Q: What does r²SCAN+rVV10 give for the band of the antisymmetric Si-O stretch of O bonded to two Si (one mode per cell) at the reacting site after the step O-H* + SiMe3(NMe2) → O-SiMe3* + HNMe2 on dried non-crystalline SiO2 with strained, surface-exposed Si and an areal density of 1.4 free OH per nm² (1.5 nm² per periodic cell) (remark: one small patch, and a learned potential made the glass; the product may have lower forms)?
A: The average bond length for the stretching mode is 1.616 angstrom and the Cartesian IFC between the bonded atoms in the bond direction is 26.7 eV/Å².

Task: estimate the GGA-PBEsol result for the band of the Ge-Si stretch of SiH2 bonded to C and Ge (one mode per cell) at the reacting site after the step SiH3CH3(g) → SiH2CH3* + H* (at neighbouring atoms of two dimers in one row (bare Si and bare Ge)) on pristine Si(001)(2×1) (2.4 nm² per periodic cell) (remark: the product may have lower forms).
Answer: average bond length for the stretching mode 2.378 angstrom

Q: What does r²SCAN+rVV10 give for the band of the symmetric N-C stretch of CH3 bonded to N (mixed with the rock of CH3 bonded to N; 2 modes per cell) at the reacting site after the step N-H* + SiMe2(NMe2)2 → N-SiMe(NMe2)2* + CH4 on β-Si3N4(0001) with NH2 and NH coverages of 6.0 and 6.0 nm⁻² (1.5 nm² per periodic cell) (remark: the product may have lower forms)?
A: The average bond length for the stretching mode is 1.449 angstrom, the Cartesian IFC between the bonded atoms in the bond direction is 20.8 eV/Å² and the relative contribution of the named vibration to the band is 42 %.